## cubic MnIrZnGa (No. 216)
r²SCAN results
Mn 3d PDOS at E_F (states/eV/Mn atom): 0.33
Ir 5d PDOS at E_F (states/eV/Ir atom): 0.41
Zn 3d PDOS at E_F (states/eV/Zn atom): 0.009
Ga 4s PDOS at E_F (states/eV/Ga atom): 0.037
Ga 4p PDOS at E_F (states/eV/Ga atom): 0.23

## monoclinic CaCuMnTe₃ (No. 11)
r2SCAN+rVV10 results
Ca 3d PDOS at E_F (states/eV/Ca atom): 0.13
Cu 3d PDOS at E_F (states/eV/Cu atom): 0.21
Mn 3d PDOS at E_F (states/eV/Mn atom): 0.23
Te 5s PDOS at E_F (states/eV/Te atom): 0.009
Te 5p PDOS at E_F (states/eV/Te atom): 0.53

## Pd7Cu (Fm-3m)
r²SCAN results
Pd 4d PDOS at E_F (states/eV/Pd atom): 1.24
Cu 3d PDOS at E_F (states/eV/Cu atom): 0.29

## MnP-type RhSb
r²SCAN results
Rh 4d PDOS at E_F (states/eV/Rh atom): 0.45
Sb 5s PDOS at E_F (states/eV/Sb atom): 0.064
Sb 5p PDOS at E_F (states/eV/Sb atom): 0.20

## tetragonal HfRhIrSn (No. 119)
r²SCAN results
Hf 5d PDOS at E_F (states/eV/Hf atom): 0.11
Rh 4d PDOS at E_F (states/eV/Rh atom): 0.21
Ir 5d PDOS at E_F (states/eV/Ir atom): 0.17
Sn 5s PDOS at E_F (states/eV/Sn atom): 0.003
Sn 5p PDOS at E_F (states/eV/Sn atom): 0.087

## tetragonal Zr₃Ir₂Zn (No. 123)
r²SCAN results
Zr 4d PDOS at E_F (states/eV/Zr atom): 0.69
Ir 5d PDOS at E_F (states/eV/Ir atom): 0.52
Zn 3d PDOS at E_F (states/eV/Zn atom): 0.012

## RhCuZn3 (Cmcm)
r²SCAN results
Rh 4d PDOS at E_F (states/eV/Rh atom): 0.38
Cu 3d PDOS at E_F (states/eV/Cu atom): 0.066
Zn 3d PDOS at E_F (states/eV/Zn atom): 0.008

## tetragonal Sc₂MnZnC (No. 123)
r²SCAN results
Sc 3d PDOS at E_F (states/eV/Sc atom): 0.72
Mn 3d PDOS at E_F (states/eV/Mn atom): 0.49
Zn 3d PDOS at E_F (states/eV/Zn atom): 0.016
C 2p PDOS at E_F (states/eV/C atom): 0.082

## orthorhombic Ca₃Pt₃Ga₈ (No. 71)
r²SCAN results
Ca 3d PDOS at E_F (states/eV/Ca atom): 0.23
Pt 5d PDOS at E_F (states/eV/Pt atom): 0.22
Ga 4s PDOS at E_F (states/eV/Ga atom): 0.036
Ga 4p PDOS at E_F (states/eV/Ga atom): 0.29

## cubic PtZnBi (No. 216)
r²SCAN results
Pt 5d PDOS at E_F (states/eV/Pt atom): 0.19
Zn 3d PDOS at E_F (states/eV/Zn atom): 0.009
Bi 6s PDOS at E_F (states/eV/Bi atom): 0.020
Bi 6p PDOS at E_F (states/eV/Bi atom): 0.50

## hexagonal TiNbSnN (No. 187)
r²SCAN results
Ti 3d PDOS at E_F (states/eV/Ti atom): 0.67
Nb 4d PDOS at E_F (states/eV/Nb atom): 0.68
Sn 5s PDOS at E_F (states/eV/Sn atom): 0.027
Sn 5p PDOS at E_F (states/eV/Sn atom): 0.19
N 2p PDOS at E_F (states/eV/N atom): 0.082

## orthorhombic MnNiGe
r²SCAN results
Mn 3d PDOS at E_F (states/eV/Mn atom): 0.50
Ni 3d PDOS at E_F (states/eV/Ni atom): 0.43
Ge 4s PDOS at E_F (states/eV/Ge atom): 0.036
Ge 4p PDOS at E_F (states/eV/Ge atom): 0.29

## rhombohedral La₈Ge₃Se₄S (No. 166)
r2SCAN+rVV10 results
La 5d PDOS at E_F (states/eV/La atom): 0.40
La 4f PDOS at E_F (states/eV/La atom): 0.061
Ge 4s PDOS at E_F (states/eV/Ge atom): 0.001
Ge 4p PDOS at E_F (states/eV/Ge atom): 0.13
Se 4p PDOS at E_F (states/eV/Se atom): 0.047
S 3p PDOS at E_F (states/eV/S atom): 0.030

## Y3Mg3AgAl2 (P-62m)
r²SCAN results
Y 4d PDOS at E_F (states/eV/Y atom): 0.71
Ag 4d PDOS at E_F (states/eV/Ag atom): 0.022
Al 3p PDOS at E_F (states/eV/Al atom): 0.38

## Ba2Pd2Al (R-3m)
r2SCAN+rVV10 results
Ba 5d PDOS at E_F (states/eV/Ba atom): 0.60
Pd 4d PDOS at E_F (states/eV/Pd atom): 0.13
Al 3p PDOS at E_F (states/eV/Al atom): 0.56

## orthorhombic ScNi₂Al₅ (No. 71)
r²SCAN results
Sc 3d PDOS at E_F (states/eV/Sc atom): 0.53
Ni 3d PDOS at E_F (states/eV/Ni atom): 0.26
Al 3p PDOS at E_F (states/eV/Al atom): 0.19

## orthorhombic BaIn₄Ga₂ (No. 65)
r²SCAN results
Ba 5d PDOS at E_F (states/eV/Ba atom): 0.39
In 5s PDOS at E_F (states/eV/In atom): 0.13
In 5p PDOS at E_F (states/eV/In atom): 0.27
Ga 4s PDOS at E_F (states/eV/Ga atom): 0.074
Ga 4p PDOS at E_F (states/eV/Ga atom): 0.30

## tetragonal ScCu₄Si₂ (No. 136)
r²SCAN results
Sc 3d PDOS at E_F (states/eV/Sc atom): 0.65
Cu 3d PDOS at E_F (states/eV/Cu atom): 0.13
Si 3p PDOS at E_F (states/eV/Si atom): 0.47

## Fe3PdN (Pm-3m)
r²SCAN results
Fe 3d PDOS at E_F (states/eV/Fe atom): 0.90
Pd 4d PDOS at E_F (states/eV/Pd atom): 0.28
N 2p PDOS at E_F (states/eV/N atom): 0.10

## monoclinic Y₃InTe (No. 11)
r2SCAN+rVV10 results
Y 4d PDOS at E_F (states/eV/Y atom): 0.74
In 5s PDOS at E_F (states/eV/In atom): 0.005
In 5p PDOS at E_F (states/eV/In atom): 0.26
Te 5s PDOS at E_F (states/eV/Te atom): 0.008
Te 5p PDOS at E_F (states/eV/Te atom): 0.066

## orthorhombic Ce₂CuMnS₅ (No. 36)
r²SCAN results
Ce 5d PDOS at E_F (states/eV/Ce atom): 0.13
Ce 4f PDOS at E_F (states/eV/Ce atom): 2.59
Cu 3d PDOS at E_F (states/eV/Cu atom): 0.58
Mn 3d PDOS at E_F (states/eV/Mn atom): 0.40
S 3p PDOS at E_F (states/eV/S atom): 0.32

## hexagonal yttrium trialuminide (No. 194)
r²SCAN results
Y 4d PDOS at E_F (states/eV/Y atom): 0.34
Al 3p PDOS at E_F (states/eV/Al atom): 0.16

## rhombohedral Y₈P₃Te₄S (No. 166)
r2SCAN+rVV10 results
Y 4d PDOS at E_F (states/eV/Y atom): 0.54
P 3p PDOS at E_F (states/eV/P atom): 0.055
Te 5s PDOS at E_F (states/eV/Te atom): 0.004
Te 5p PDOS at E_F (states/eV/Te atom): 0.077
S 3p PDOS at E_F (states/eV/S atom): 0.042

## orthorhombic Tb₈CrTe₁₃Cl (No. 36)
r2SCAN+rVV10 results
Tb 5d PDOS at E_F (states/eV/Tb atom): 0.020
Cr 3d PDOS at E_F (states/eV/Cr atom): 0.007
Te 5s PDOS at E_F (states/eV/Te atom): 0.001
Te 5p PDOS at E_F (states/eV/Te atom): 0.051
Cl 3p PDOS at E_F (states/eV/Cl atom): 0.002